Calculated properties

TaNbC (Pnma) by DFT (r2SCAN) -> interband part of Im ε(ω) at a photon energy of 3 eV 16, interband part of Im ε(ω) at a photon energy of 5 eV 12
NbPd3Al2 (P4/mmm) by DFT (r2SCAN) -> interband part of Im ε(ω) at a photon energy of 3 eV 9.5, interband part of Im ε(ω) at a photon energy of 5 eV 9.2
Au3Sb2 (C2/c) by DFT (r2SCAN) -> interband part of Im ε(ω) at a photon energy of 0.5 eV 62, interband part of Im ε(ω) at a photon energy of 0.75 eV 59, interband part of Im ε(ω) at a photon energy of 1 eV 43, interband part of Im ε(ω) at a photon energy of 1.25 eV 34, interband part of Im ε(ω) at a photon energy of 1.5 eV 27, interband part of Im ε(ω) at a photon energy of 2 eV 18
Sc4Pt3Ga (R-3m) by DFT (r2SCAN) -> interband part of Im ε(ω) at a photon energy of 3 eV 7.3, interband part of Im ε(ω) at a photon energy of 5 eV 14
Ca4Pd2Ag5 (P2/m) by DFT (r2SCAN) -> interband part of Im ε(ω) at a photon energy of 0.5 eV 37, interband part of Im ε(ω) at a photon energy of 0.75 eV 25, interband part of Im ε(ω) at a photon energy of 1 eV 16, interband part of Im ε(ω) at a photon energy of 1.25 eV 17, interband part of Im ε(ω) at a photon energy of 1.5 eV 15, interband part of Im ε(ω) at a photon energy of 2 eV 11
Mg3WPd12 (P4/mmm) by DFT (r2SCAN) -> interband part of Im ε(ω) at a photon energy of 3 eV 17, interband part of Im ε(ω) at a photon energy of 5 eV 5.3
Nb6CrRu (I4/mmm) by DFT (r2SCAN) -> interband part of Im ε(ω) at a photon energy of 0.5 eV 80, interband part of Im ε(ω) at a photon energy of 0.75 eV 55, interband part of Im ε(ω) at a photon energy of 1 eV 53, interband part of Im ε(ω) at a photon energy of 1.25 eV 41, interband part of Im ε(ω) at a photon energy of 1.5 eV 33, interband part of Im ε(ω) at a photon energy of 2 eV 29
Y2Ag3 (Fdd2) by DFT (r2SCAN) -> interband part of Im ε(ω) at a photon energy of 0.5 eV 117, interband part of Im ε(ω) at a photon energy of 0.75 eV 63, interband part of Im ε(ω) at a photon energy of 1 eV 42, interband part of Im ε(ω) at a photon energy of 1.25 eV 30, interband part of Im ε(ω) at a photon energy of 1.5 eV 23, interband part of Im ε(ω) at a photon energy of 2 eV 11
NiRhPd (I4mm) by DFT (r2SCAN) -> interband part of Im ε(ω) at a photon energy of 3 eV 12, interband part of Im ε(ω) at a photon energy of 5 eV 5.0
SrRu2Ge3 (Cmcm) by DFT (r2SCAN) -> interband part of Im ε(ω) at a photon energy of 0.5 eV 63, interband part of Im ε(ω) at a photon energy of 0.75 eV 49, interband part of Im ε(ω) at a photon energy of 1 eV 36, interband part of Im ε(ω) at a photon energy of 1.25 eV 24, interband part of Im ε(ω) at a photon energy of 1.5 eV 17, interband part of Im ε(ω) at a photon energy of 2 eV 12
La2Mg6Zn3 (P-62m) by DFT (r2SCAN) -> interband part of Im ε(ω) at a photon energy of 0.5 eV 103, interband part of Im ε(ω) at a photon energy of 0.75 eV 77, interband part of Im ε(ω) at a photon energy of 1 eV 52, interband part of Im ε(ω) at a photon energy of 1.25 eV 27, interband part of Im ε(ω) at a photon energy of 1.5 eV 19, interband part of Im ε(ω) at a photon energy of 2 eV 15
Sr3Cu4Sn4 (I-43m) by DFT (r2SCAN) -> interband part of Im ε(ω) at a photon energy of 3 eV 9.5, interband part of Im ε(ω) at a photon energy of 5 eV 5.3